cubic MnAu2Zn (Fm-3m) by DFT-PBEsol -> mean atomic volume 15.4 Å³/atom
tetragonal SrMg2SnSi(100) surface (I4mm), 6.9 Å film by DFT-HSE06 (remark: doubtful: it includes the strain energy of another functional's geometry) -> specific surface energy 0.89 J/m2
monoclinic SnSi4C2Ge3 (Cm), C_i (q = 0), 30-atom cell, from the pure elements by PET-OMat-S (machine-learned potential) -> defect formation energy 1.08 eV
monoclinic GeSiO4(010) surface (Pc), 7.1 Å film by HSE06@PBE -> calculated band-gap energy 4.98 eV